Calculated properties

[r²SCAN] Hf3Co4Ge2Si2 (C2/m, #12), Sc-on-Hf substitution (6-fold site), 1 out of 9: electronic density of states near the Fermi level (within about 0.4 eV) = 0.602 states/eV per atom
[r²SCAN+D3(BJ)] NbW3S6Te2 (P3m1, #156), I-on-S substitution (site 2 of 6), 1 out of 18: electronic density of states near the Fermi level (within about 0.4 eV) = 0.222 states/eV per atom
[vdW-DF3-opt2] YRu4As6P6 (R-3, #148): electronic density of states near the Fermi level (within about 0.4 eV) = 0.270 states/eV per atom
[HSE] Cr4VTe8 (P-3m1, #164): electronic density of states near the Fermi level (within about 0.4 eV) = 0.263 states/eV per atom, spin polarization ratio near the Fermi energy = 45.44 %, highest spin magnetic moment among all atomic sites = 3.587 Bohr magnetons
[HISS] Ru2PtGa3 (P4/mmm, #123): electronic density of states near the Fermi level (within about 0.4 eV) = 0.243 states/eV per atom
[GGA-PBEsol] ScRu6P4 (P-6m2, #187), neutral Ru antisite on the P site (6-fold site), 33-atom host supercell: electronic density of states near the Fermi level (within about 0.4 eV) = 0.482 states/eV per atom
[r²SCAN] TaMo3Se8 (P-6m2, #187): electronic density of states near the Fermi level (within about 0.4 eV) = 0.193 states/eV per atom
[r²SCAN] TiCr6P4 (P-6m2, #187): electronic density of states near the Fermi level (within about 0.4 eV) = 0.969 states/eV per atom, elastic tensor component C11 = 292.6 GPa, elastic tensor component C12 = 293.8 GPa, elastic tensor component C13 = 171.6 GPa, elastic tensor component C33 = 290.7 GPa, elastic tensor component C44 = 104.9 GPa
[GGA-PBEsol] CoNiAgAl3 (I4/mmm, #139): electronic density of states near the Fermi level (within about 0.4 eV) = 0.505 states/eV per atom, G_VRH = 58.64 GPa, polycrystalline Young's modulus (Hill) = 155.3 GPa, max. Γ phonon freq. (computed cell) = 359.8 cm⁻¹, formation energy referenced to the P4/mmm phases of Co2AgAl3 and Ni2AgAl3 = 14.76 meV per atom, Poisson's ratio (Hill) = 0.324
[BEEF-vdW] HfAuAg (I4mm, #107), neutral Ag vacancy, 27-atom host supercell: electronic density of states near the Fermi level (within about 0.4 eV) = 0.550 states/eV per atom
[r²SCAN+rVV10] PtAl3 (Pnma, #62): electronic density of states near the Fermi level (within about 0.4 eV) = 0.222 states/eV per atom
[OFR2] YFe2Ga2C (P4/mmm), Zr substituting for Y, 1 in 4: electronic density of states near the Fermi level (within about 0.4 eV) = 0.626 states/eV per atom
[MS0] Ti2Cr2AlC3 (P63/mmc, #194), Hf-on-Ti substitution, Hf doping level: 8.33%: electronic density of states near the Fermi level (within about 0.4 eV) = 0.378 states/eV per atom, spin polarization ratio near the Fermi energy = 34.39 %, net spin magnetic moment per cell = 23.12 Bohr magnetons, highest spin magnetic moment among all atomic sites = 1.997 Bohr magnetons
[LAK] WTiIr2O8 (Cmm2): electronic density of states near the Fermi level (within about 0.4 eV) = 0.042 states/eV per atom
[OFR2] Mo5Ge3 (C2/c, #15), Bi-on-Ge substitution (next to 10 Mo), 1 out of 12: electronic density of states near the Fermi level (within about 0.4 eV) = 0.730 states/eV per atom
[HISS] Ta4FeCo (I422, #97), neutral Co vacancy, 24-atom host supercell: electronic density of states near the Fermi level (within about 0.4 eV) = 0.687 states/eV per atom